DFT results

gallium mononitride, Li–In complex (Li_{Ga}–In_{Ga}), charge 0, spin 1, about C1 symmetry, nucleus: N with 3 Ga at 1.94 to 1.95 Å and 1 Li at 2.24 Å, 3.55 Å from the atom with the most spin by r2SCAN on HSE06 geometries => quadrupole coupling eQVzz/h of ¹⁴N 3.07 MHz, net spin on the atom (in its Voronoi cell) 0.640 electrons
aluminium nitride, N–Si complex (N_{i}–Si_{Al}), charge -1, spin 1/2, about C1 symmetry, nucleus: N with 3 Al at 1.84 to 1.95 Å and 1 Si at 1.85 Å, 1.85 Å from the atom with the most spin by HSE06 (remark: this charge is never the stable one; the sign means little, as η is near 1) => quadrupole coupling eQVzz/h of ¹⁴N -1.26 MHz, field-gradient asymmetry η 0.98